Calculated properties

| compound | case | functional | remark | result |
|---|---|---|---|---|
| SiN(ads) on CoSi₂(111) with Si termination | - | rev-vdW-DF2 | - | minimum adsorbate–surface N–Si distance 1.69 Å; minimum adsorbate–surface N–Co distance 2.08 Å; minimum adsorbate–surface Si–Co distance 2.44 Å; d_min(Si_ads-Si_surf) 2.62 Å; intra-adsorbate N–Si bond length 1.68 Å |
| atomic N adsorbed on Si0.5Ge0.5(100)-(2×1), with one H on each dimer atom | coverage of 0.82 × 10¹⁴ cm⁻² | r2SCAN+rVV10 | one random arrangement of the alloy; at best metastable, as a reacted form is lower in r2SCAN+rVV10; a bond of the surface opens | shortest N-Si bond length between adsorbate and surface 1.67 Å |
| Hf(NEtMe)4 adsorbed on bare NiSi(010), in the setting Pnma, whose b is the shortest axis | 0.44 intact molecules per nm² | rev-vdW-DF2 | the thin slab distorts; the surface is metastable, as it has a lower form | shortest N-Si bond length between adsorbate and surface 1.95 Å |
| NH₃ adsorbed on the α-quartz SiO₂(0001) surface bearing 9.7 F atoms per nm² | 0.70 intact molecules per nm² | r2SCAN+rVV10 | - | shortest N-Si bond length between adsorbate and surface 2.04 Å; shortest H···F hydrogen-bond distance (adsorbate N-H donor) 2.10 Å; largest-magnitude change in N-H bond length on adsorption (signed) 0.005 Å |
| NH₃ on clean β-Si₃N₄(0001) | 0.67 intact molecules per nm² | r2SCAN+rVV10 | the surface is metastable, as it has a lower form | shortest N-Si bond length between adsorbate and surface 1.84 Å; r_min(H···N), hydrogen bond N–H···N with adsorbate as H donor 1.73 Å; largest-magnitude change in N-H bond length on adsorption (signed) 0.043 Å |
| SiI₂N(CH₃)₂* on the Si-terminated hexagonal MoSi₂(101̄1) surface | - | rev-vdW-DF2 | - | minimum adsorbate–surface N–Si distance 2.04 Å; minimum adsorbate–surface Si–Mo distance 2.48 Å; d_min(Si_ads-Si_surf) 2.73 Å; minimum adsorbate–surface I–Si distance 3.06 Å; intra-adsorbate C–N bond length 1.49 Å; intra-adsorbate N–Si bond length 1.95 Å |
| atomic N adsorbed on Si-terminated C54-TiSi2(111) | - | rev-vdW-DF2 | - | minimum adsorbate–surface N–Si distance 1.75 Å; minimum adsorbate–surface N–Ti distance 2.10 Å |
| EtNH2 adsorbed on Si(100)-(2×1), with one Cl on each dimer atom | 0.85 intact molecules per nm² | r2SCAN+rVV10 | - | shortest N-Si bond length between adsorbate and surface 1.95 Å; shortest H···Cl hydrogen-bond distance (adsorbate N-H donor) 2.47 Å; largest-magnitude change in C-N bond length on adsorption (signed) 0.034 Å; largest-magnitude change in C-H bond length on adsorption (signed) -0.013 Å; largest-magnitude change in N-H bond length on adsorption (signed) 0.010 Å |
| SiI₂OCH(CH₂N(CH₃)₂)(CH₃) adsorbed on Si-terminated NiSi₂(111) | - | rev-vdW-DF2 | - | minimum adsorbate–surface N–Si distance 2.17 Å; d_min(Si_ads-Si_surf) 2.38 Å; C–C bond length in the adsorbate 1.52 Å; longest C–N bond in the adsorbed species 1.50 Å; intra-adsorbate C–O bond length 1.44 Å; intra-adsorbate O–Si bond length 1.66 Å |
| HMe-amd adsorbed on Co/Si-terminated CoSi(100) | HMe-amd: N,N'-dimethylacetamidine | rev-vdW-DF2 | - | minimum adsorbate–surface N–Si distance 1.77 Å; minimum adsorbate–surface C–Co distance 2.04 Å; minimum adsorbate–surface N–Co distance 1.98 Å; longest C–N bond in the adsorbed species 1.47 Å; C–C bond length in the adsorbate 1.51 Å |